Simulation summary

With rigid-ion Morse (force field), we obtain for CaGeO$_5$Zr (space group No. 15) ((001) plane strained biaxially by -0.8%) a volume per atom of 13.5 Å^3/atom. Calculations on Ga$_2$NSb (space group No. 26) (at a pressure of 8 GPa) with r2SCAN meta-GGA yield a volume per atom of 17.4 Å^3/atom. Calculations on Al$_2$As$_5$B$_2$In (space group No. 160) (strained +1.12% in shear between [11-20] and [0001]) with PET-OMat-S (machine-learned potential) (remark: without LO-TO splitting) yield a top zone-centre optical mode of 613 1/cm. With GGA-PBEsol, we obtain for CMgN$_2$ (space group No. 166) (strained +1.5% in shear between [11-20] and [1-100]) a strain energy of 0.390 meV atom⁻¹ and a shear component of the stress tensor of 0.766 GPa. Calculations on Ca$_2$O$_3$Zn (space group No. 164) with r2SCAN meta-GGA yield a ΔE$_f$ of -2.61 eV atom⁻¹. Calculations on C$_3$GePbSi$_2$Sn (space group No. 8) with PET-OMat-S (machine-learned potential) yield a volume per atom of 16.2 Å^3/atom. With PET-OMAD-S (machine-learned potential), we obtain for BaCaSe$_4$Sr$_2$ (space group No. 65) a volume per atom of 29.9 Å^3/atom. With MACE-MPA-0 (machine-learned potential), we obtain for GeTiV (space group No. 46) a ΔE$_f$ of -0.37 eV atom⁻¹. Calculations on CsK2AgO2 (space group I4/mmm) with HSE12s yield a calculated energy gap of 2.87 eV. Calculations on As$_2$B$_3$Sb (space group No. 119) ((001) plane strained biaxially by +1%) with r2SCAN meta-GGA yield a unit-cell parameter a of 3.530 Å, a lattice parameter c of 14.80 Å, a theoretical density of 5.476 g/cm^3, a mean NN distance of 2.133 Å, a minimum first-shell coordination distance d$_{min}$ of As of 2.111 Å and a longest As bond length in the first coordination shell of 2.119 Å. With r2SCAN meta-GGA, we obtain for AsB$_4$P$_2$Sb (space group No. 115) a volume per atom of 13.6 Å^3/atom. With r2SCAN meta-GGA, we obtain for Rb2NaLiTe2 (space group P-4m2) a calculated energy gap of 2.82 eV.